Simulation summary

* gaseous Zr(NHMe)(OMe)3, name: trimethoxo(methylamido)zirconium: PBE0-D3(BJ)//ωB97X-D3(BJ) (remark: not checked against measurements; the ion is at best metastable) EA_ad -0.40 eV, VDE of the anion 0.61 eV